DFT results

[one-shot HSE06 on r²SCAN+rVV10 orbitals and geometries] t-Hf₀.₅Zr₀.₅O₂ (101) slab in vacuum (P42/nmc, 6 cation layers), indexed on a 3.6 × 3.6 × 5.2 Å cell, Hf and Zr in alternate planes, with 2 H2O taken up on each face, doped with 2 N for O and 1 O vacancy per 45 Å² cell, dopants in the second cation layer at the face with the higher vacuum level before doping (remark: not checked against measurements; includes a lasting rearrangement of the host; sensitive to the arrangement of H; the k-mesh can miss a band edge): ionisation energy at the face with the higher vacuum level before doping = 6.04 eV, vacuum level minus VBM at the face whose vacuum level was lower before doping = 6.84 eV, electron affinity on the side that had the higher vacuum level in the undoped film = 1.34 eV, electron affinity on the side that had the lower vacuum level in the undoped film = 2.14 eV, calculated bandgap (counting any surface states) = 4.7 eV